DFT results

Task: estimate the DFT (r2SCAN) result for CaPdGa2 [Cmcm].
Answer: magnetic moment 0.00 μB/atom

Q: What does r2SCAN+rVV10 give for CsCuCdS2 [P3m1]?
A: The magnetic moment is 0.00 μB/atom.

Q: What does DFT (r2SCAN) give for CrFeP4 [P2/m, no. 10]?
A: The magnetic moment is 0.00 μB/atom.

Q: What does r2SCAN+rVV10 give for RbB2F7 [P-421m, no. 113]?
A: The magnetic moment is 0.00 μB/atom.

Task: estimate the DFT (r2SCAN) result for K2ZnCH6 [Pnma, no. 62].
Answer: magnetic moment 0.00 μB/atom

Q: What does hybrid DFT (HSE06) give for KAlTe2 [I-42d, no. 122]?
A: The magnetic moment is 0.00 μB/atom.

Q: What does optB88-vdW give for GeBrCl [Pc, no. 7]?
A: The magnetic moment is 0.00 μB/atom.

Q: What does DFT (r2SCAN) give for K2Sr2PbO5 [C2/m, no. 12]?
A: The magnetic moment is 0.00 μB/atom.

Q: What does DFT (r2SCAN) give for YOI (yttrium oxyiodide) [P4/nmm, no. 129]?
A: The magnetic moment is 0.00 μB/atom.

Task: estimate the r2SCAN+rVV10 result for NiSe (nickel selenide) [R3m, no. 160] (remark: the magnetic order is undecided).
Answer: magnetic moment 0.00 μB/atom

Task: estimate the DFT (r2SCAN) result for LiSbSe2 [Cm, no. 8].
Answer: magnetic moment 0.00 μB/atom

Q: What does DFT (r2SCAN) give for ScBe12 [I4/mmm, no. 139]?
A: The magnetic moment is 0.00 μB/atom.

Q: What does r2SCAN+rVV10 give for MgMnI4 [R-3m, no. 166]?
A: The magnetic moment is 0.00 μB/atom.

Task: estimate the r2SCAN+rVV10 result for NaBiCu2Cl6 [R-3, no. 148].
Answer: magnetic moment 0.00 μB/atom

Task: estimate the rev-vdW-DF2 result for Sr2PtBr2 [R-3m, no. 166].
Answer: magnetic moment 0.00 μB/atom

Task: estimate the rev-vdW-DF2 result for Sb2TeSe2 [R3m].
Answer: magnetic moment 0.00 μB/atom

Task: estimate the DFT (r2SCAN) result for Na3MoO4Cl [P4/nmm].
Answer: magnetic moment 0.00 μB/atom

Task: estimate the hybrid DFT (HSE06) result for Cd2ZnTeO6 [R3, no. 146].
Answer: magnetic moment 0.00 μB/atom

Task: estimate the r2SCAN+rVV10 result for Na4SrBi2 [R-3m, no. 166].
Answer: magnetic moment 0.00 μB/atom

Q: What does r2SCAN+rVV10 give for Pt6HgIn5 [P-62m, no. 189]?
A: The magnetic moment is 0.00 μB/atom.

Q: What does r2SCAN+rVV10 give for PbGe2Se2 [P-3m1, no. 164]?
A: The magnetic moment is 0.00 μB/atom.

Q: What does DFT (r2SCAN) give for Ca3GaN3 [Cm]?
A: The magnetic moment is 0.00 μB/atom.

Task: estimate the DFT-PBEsol result for BaSb4Te3 [P4/mmm, no. 123].
Answer: magnetic moment 0.00 μB/atom

Task: estimate the DFT (r2SCAN) result for Y2BeN2S [R-3m, no. 166].
Answer: magnetic moment 0.00 μB/atom

Task: estimate the r2SCAN+rVV10 result for NaLiZnBr4 [Pna21, no. 33].
Answer: magnetic moment 0.00 μB/atom

Q: What does DFT (r2SCAN) give for Y2ScMg4Ir3 [P4/mbm, no. 127]?
A: The magnetic moment is 0.00 μB/atom.

Q: What does DFT (r2SCAN) give for TaBeB [P63/mmc, no. 194]?
A: The magnetic moment is 0.00 μB/atom.

Task: estimate the r2SCAN+rVV10 result for CsAuBr2Cl [I4/mmm, no. 139].
Answer: magnetic moment 0.00 μB/atom

Task: estimate the DFT (r2SCAN) result for ScIrSn4 [P4/nbm, no. 125].
Answer: magnetic moment 0.00 μB/atom

Task: estimate the r2SCAN+rVV10 result for BaGe6 [Cmcm, no. 63].
Answer: magnetic moment 0.00 μB/atom

Task: estimate the rev-vdW-DF2 result for Li2ZnF4 [C2/m, no. 12].
Answer: magnetic moment 0.00 μB/atom

Task: estimate the r2SCAN+rVV10 result for Lu2Ni2Pb [Cmmm, no. 65].
Answer: magnetic moment 0.00 μB/atom